Simulation summary

According to GFN1-xTB (tight binding), Al4As3P in P-43m, cubic has a G_VRH of 30.43 GPa, a VRH-averaged elastic modulus E of 79.51 GPa, a highest phonon frequency at q = 0 for the cell used in the calculation of 386.2 1/cm, an enthalpy of mixing ΔH_mix from the F-43m end members AlAs and AlP of -20.06 meV per atom, an isotropic Poisson ratio (VRH) of 0.306 and an estimated Vickers hardness (empirical correlation) of 4.595 GPa. According to r2SCAN meta-GGA, a slab cut parallel to the (110) plane of indium bismuthide (about 10 Å thick) has a theoretical VBM–CBM gap of 0.32 eV. At the r2SCAN meta-GGA level, the (11-20) surface of MnZn4Se5 in R3m (8.2 Å film) shows a VBM depth below vacuum of 5.49 eV. At the DFT-LDA level, a (100) film of PtZnAl4 (about 9 Å thick) shows an E_vac − E_F of 4.26 eV.